Compound & Symmetry & Case & Method & Remark & Result \\
\hline
gas-phase negative ion formation via e⁻ + PtOCl₂ → PtCl₂ + O⁻ & - & - & ωB97M-V//ωB97X-D3(BJ) & not checked against measurements; a ground state's spin is unsure & thermodynamic energy threshold E$_{thr}$ at 0 K 0.87 eV \\
a-HfO$_2$ (6.7 OH/nm²) & - & tetrakis(dimethylamido)hafnium adsorbed on a full inhibitor layer of butylamine (bound by BuNH2 + OH* → C4H10N* + H2O; 4.2 per nm²), 1.19 nm² periodic slab, gas held at 10 Pa & transition-state theory on rev-vdW-DF2//r2SCAN+rVV10 & not checked against measurements; one patch of a glass that a learned potential made; with estimated vibrations & log10 of the fractional coverage of physisorbed or chemisorbed intact molecules in equilibrium with the gas at 250 °C, not counting reactions -9.9 \\
a-SiO$_2$ (4.1 OH/nm²) & - & reaction O-H* + MoF6 → O-MoF5* + HF at a full inhibitor layer of trimethoxy(propyl)silane (bound by Si(nPr)(OMe)3 + H* → SiC5H13O2* + CH4O; 2.8 per nm²), 1.45 nm² periodic slab, gas held at 10 Pa & transition-state theory on r2SCAN+rVV10 & not checked against measurements; one patch of a glass that a learned potential made; the slab has a lower form; with estimated vibrations & log10 of the net rate per site in s⁻¹ at 250 °C, ignoring competing reactions -16.5; log10 of the net rate per site in s⁻¹ at 400 °C, ignoring competing reactions -12.7; log10 of the net rate per site in s⁻¹ at 550 °C, ignoring competing reactions -10.2 \\
CoSi$_2$ & #225 & freestanding 1.24-nm-thick (100)-oriented thin film, 9 atomic layers thick, Si-terminated top and bottom, top side covered with 7.1 ordered Cl adatoms per nm² & r2SCAN & - & N(E$_F$) per atom of the conductor 0.383 states/(eV atom) \\
gas-phase dissociative electron attachment e⁻ + TiCl3(acac) → TiCl3⁻ + acac & - & acac: acetylacetonato & ωB97M-V//ωB97X-D3(BJ) & not checked against measurements; far from the other functionals & thermodynamic energy threshold E$_{thr}$ at 0 K 1.41 eV \\
a-InGaZnO (In:Ga:Zn = 4:2:3) & - & O atom (bonded to 1 In, 1 Ga and 2 Zn; 3.83 Å from the defect) at interstitial H (charge +1; as a hydroxyl; nearest metals Zn at 2.4 Å, In at 2.5 Å, Zn at 2.5 Å, In at 2.6 Å and In at 2.6 Å) & r2SCAN & not checked against measurements; a learned potential made the glass; without the cell's charged background, about 0.2 eV higher per unit of positive charge; with the core hole its sign may differ & initial-state O 1s core-level binding energy shift relative to the O average in the defect-free film 0.46 eV; initial-state O 1s core-level binding energy shift relative to the same atom in the defect-free structure 0.08 eV \\
bare Mo(110) & - & tricarbonyl(trimethylenemethane)ruthenium adsorbed on a full inhibitor layer of pyridine (bound by pyridine → C5H4N* + ½ H2; 4.6 per nm²), less one molecule per cell,, 1.54 nm² cell & transition-state theory on r2SCAN+rVV10 & not checked against measurements; with estimated vibrations & E$_a$(molecular desorption, 250 °C) in the Arrhenius rate law 0.47 eV; log10 of the prefactor of molecular desorption in s⁻¹ at 250 °C 17.6; log10 k$_{des}$ (k$_{des}$ in s⁻¹) for desorption of the intact molecule at 150 °C 11.9; log10 k$_{des}$ (k$_{des}$ in s⁻¹) for desorption of the intact molecule at 250 °C 13.0 \\
bare Ru(0001) & - & reaction HfCl4 → HfCl3* + Cl* at a full inhibitor layer of butylamine (bound by BuNH2 → C4H10N* + ½ H2; 2.5 per nm²), 1.57 nm² cell & optB88-vdW//r2SCAN+rVV10 & not checked against measurements; the inhibitors move aside, over an unknown barrier & transition-state energy referenced to the reactants at infinite separation -1.52 eV; change in transition-state energy due to the inhibitor (inhibited − uninhibited, most favorable site on each) 0.72 eV; ΔE$_r$ for forming the adsorbed products from the non-interacting reactants -1.78 eV \\
ZrO$_2$ in the tetragonal P42/nmc phase & - & lattice-matched to the polar phase's (111) plane under -1% biaxial strain, in its own preferred orientation by energy & r2SCAN+rVV10 & not checked against measurements & shortest pseudocubic lattice parameter 5.068 Å; intermediate pseudocubic lattice parameter 5.070 Å; longest pseudocubic lattice constant 5.203 Å \\
gas-phase ligand exchange Si(CH3)3(N(CH3)2) + SiH3N(CH3)2 → Si(CH3)2(N(CH3)2)2 + SiH3CH3 & - & - & r2SCAN-D4//ωB97X-D3(BJ) & not checked against measurements & heat of reaction ΔH at 298 K -19.9 kJ/mol \\
Ni$_2$Al$_3$ & #164 & $\mathrm{Ru_{Al}}$, 1a sublattice of Al & r2SCAN + defect scattering theory & not checked against measurements; it's magnetic in only some functionals & Δρ$_0$,avg/c in the dilute limit 37.9 μΩ cm per at.%; residual resistivity increase per at.% of defects along [100], dilute limit 29.7 μΩ cm per at.%; out-of-plane (c-axis) residual resistivity per at.%, dilute limit 54.3 μΩ cm per at.% \\
elementary step Co(CH$_2$CHCH$_2$)* → Co(CH$_2$CHCH)* + H* at the Al/Co-terminated (110) surface of CoAl & - & - & optB88-vdW//rev-vdW-DF2 & this method puts whole depositions too far uphill; the program warned about an electronic state & reaction energy with each species adsorbed separately 0.12 eV \\
rutile-type TiO$_2$–GeO$_2$ superlattice with (101) interfaces & - & sublayers of 1 and 1 cation planes, respectively, stress-free P21/c structure & r2SCAN+rVV10 & not checked against measurements & average Ti bond length 1.951 Å; minimum bond length around Ti 1.934 Å; ECN of Ti 6; maximum deviation of titanium from its ideal crystallographic position 0.00 Å; average Ge bond length 1.896 Å; minimum bond length around Ge 1.875 Å \\
Si nitride Si-N bond cleavage by OH⁻ (Si(NH$_2$)$_2$F-N(SiH$_3$)$_2$ cluster, aqueous phase) & - & plus 3 explicit H2O, etchant conc. 1 M, proceeding associatively & PBE0-D3(BJ)/SMD//B3LYP-D4 & this method missed its lab check; probably overstates the barrier, as another protonated group would leave first; ωB97M-V's Si-N barriers are far below those from measured etch rates & activation free energy at 25 °C (largest rise from the reactants or any earlier minimum, on or off the pathway) 53.9 kJ/mol; log10 of the Eyring rate constant per bond (s⁻¹) at 25 °C and 1 M etchant 3.4 \\
SiClI3 adsorbed on Si-terminated NbSi2(10-12) & - & - & rev-vdW-DF2 & - & ΔE$_{ZPE}$ upon adsorption 0.01 eV; q$_{Bader}$(ads) -0.06 e; Δφ on adsorption at 1.53 nm² per adsorbate -0.34 eV; highest harmonic wavenumber of the adsorbate 528 cm-1 \\
Mo on Nb's site in amorphous Ni60Nb40 & - & mean over sites & PBEsol on r2SCAN geometries & not checked against measurements; a learned potential made the glass; only 2 sites gave a value & E$_{sub}$ (vs. bulk Mo and bulk Nb) 0.45 eV \\
silicon-alloyed rutile TiO$_2$ containing 1 Si in place of Ti per 8 formula units & - & (110)-oriented film, pseudomorphic on RuO$_2$, P1 symmetry, axes of the ideal rutile cell with a ≤ b & r2SCAN+rVV10 & this method missed its lab check; for one orientation of the dopants; the cell is polar, so this may be a frozen ferroelectric's response; r2SCAN+rVV10 missed a lab check of how strain shifts anatase's soft mode; undoped rutile TiO2 comes out much too soft & soft phonon frequency for polarization along a 66 cm-1; b-axis soft-mode frequency 30 cm-1; soft phonon frequency for polarization along c 30 cm-1; fraction of the a-axis ionic permittivity due to the soft mode 0.15; fractional soft-mode contribution to ε$_{ion}$ along b 0.21; relative contribution of the soft mode to the lattice dielectric constant along c 0.21 \\
LuNiBC & P4/nmm & r2SCAN structure & r2SCAN + spin-orbit coupling & - & ρ₀λ product along a (constant mean free path approximation) 25.8 ×10⁻¹⁶ Ω m²; ρ₀λ product along c (constant mean free path approximation) 20.0 ×10⁻¹⁶ Ω m²; resistivity times electron mean free path (same λ for all states, from the directional mean of the conductivity) 23.5 ×10⁻¹⁶ Ω m² \\
TaF$_5$/Si(100)-p(2×2), clean surface with buckled dimers & - & undissociated, 0.85 molecules/nm² & HSE06-D3//r2SCAN+rVV10 & the same calculation in r2SCAN+rVV10 missed its lab check; partly dissociated, with a bond stretched by over 18%; counts from the monomer, though the vapour can be largely dimers & adsorption energy (negative if bound) -1.78 eV \\
3C-SiC & #216 & $\mathrm{W_{Si}}$, lowest formation energy configuration for each q & r2SCAN & not checked against measurements & Ω$_{rel}$ at q = 0 8.0 Å^3; strain derivative of the formation energy in charge state 0 under tensile biaxial strain in the (001) plane -153 meV/%; ∂E$_{form}$/∂ε for [110] uniaxial loading with free lateral relaxation, tensile strain positive, charge 0 -81 meV/% \\
CH$_2$CH* + O* -> CH$_2$C* + OH* on Rh (111) & - & - & rev-vdW-DF2 & not checked against measurements & reaction energy with each species adsorbed separately -0.19 eV \\
fluorine-modified α-MoO$_3$(010) (7.0 O/nm² of the bare surface replaced, each by 2 F) & - & 1.29 nm² surface cell & HSE06//r2SCAN+rVV10 & a rebuilt layer, which a real surface needn't reach; the slab may be too thin & change in vacuum level on surface modification, aligned to the potential in the slab interior -1.85 eV \\
a-TiO$_2$ (4.1 OH/nm²) & - & reaction EtOH → OEt* + H* (by O-H scission; EtOH = ethanol), 1.46 nm² supercell & ωB97M-V//r2SCAN+rVV10 & not checked against measurements; one patch of a glass that a learned potential made & ΔE$_r$ for forming the adsorbed products from the non-interacting reactants -0.58 eV \\
clean (100) surface of TiN & - & MoCl5 adsorbed on a full inhibitor layer of ethanol (bound by EtOH → C2H5O* + ½ H2; 6.7 per nm²), 1.78 nm² periodic slab, gas held at 10 Pa & transition-state theory on optB88-vdW//r2SCAN+rVV10 & not checked against measurements; each molecule is taken to wait as the bound ion; the adsorbed precursor is ionized, so this holds only at about one per cell; with estimated vibrations & log10 of the fractional coverage of physisorbed or chemisorbed intact molecules in equilibrium with the gas at 400 °C, not counting reactions -2.7 \\